bixbyite indium(III) oxide, arsenic on the oxygen site, relaxed off-site As, interstitial–vacancy-like configuration, defect charge +3, excluding scattering by free electrons and holes
functional: r2SCAN + T-matrix and Boltzmann transport
remark: this method missed its lab check on dopants that give free carriers; the defect's scattering is probably a little low
300 K lattice thermal conductivity at a defect density of 1E17 cm-3: 13.4 W m⁻¹ K⁻¹
300 K lattice thermal conductivity at a defect density of 1E18 cm-3: 13.2 W m⁻¹ K⁻¹
κ_lat(300 K) at a defect concentration of 1×10¹⁹ cm⁻³: 11.9 W m⁻¹ K⁻¹
kph (300 K, defect conc. 1e20 cm⁻³): 7.57 W m⁻¹ K⁻¹

monoclinic zirconium dioxide (P2₁/c), O vacancy, orientation average for 1×10²⁰ neutral defects per cm³ on 3-coordinated O sites
functional: HSE06 (partly with r2SCAN force constants) + T-matrix and Boltzmann transport
remark: the same calculation in r2SCAN missed its lab check; the change in the bonds probably reaches beyond the atoms calculated; the host's anharmonic force constants fit less well than usual; a lower structure may have been missed; this charge state may not be the stable one
kL (T = 300 K, boundary scattering length 20 nm): 4.78 W m⁻¹ K⁻¹
kL (T = 300 K, boundary scattering length 100 nm): 6.83 W m⁻¹ K⁻¹
kL (T = 300 K, boundary scattering length 1000 nm): 8.84 W m⁻¹ K⁻¹

wurtzite ZnO (P63mc), Pt on Zn's site, charge -1, 1 unpaired electron, Pt relaxed off the site, no free-carrier scattering, 1e20 defects/cm³
functional: PBEsol (partly with r2SCAN force constants) + T-matrix and Boltzmann transport
remark: the same calculation in r2SCAN missed its lab check on dopants that give free carriers; the defect's scattering is probably a little low; leaves out scattering by the defect's spin or reorientation
in-plane (⊥ c) lattice thermal conductivity at room temperature: 17.4 W m⁻¹ K⁻¹
lattice contribution to the thermal conductivity in the c direction at room temperature: 22.5 W m⁻¹ K⁻¹

rock salt magnesium oxide, arsenic on the magnesium site, uncharged, spin moment 1 μB per defect, 1e20 defects per cm³
functional: HSE06 (partly with r2SCAN force constants) + T-matrix and Boltzmann transport
remark: the same calculation in r2SCAN missed its lab check; leaves out scattering by the defect's spin or reorientation
kL (T = 300 K, boundary scattering length 20 nm): 16.0 W m⁻¹ K⁻¹
kL (T = 300 K, boundary scattering length 100 nm): 23.6 W m⁻¹ K⁻¹
kL (T = 300 K, boundary scattering length 1000 nm): 30.2 W m⁻¹ K⁻¹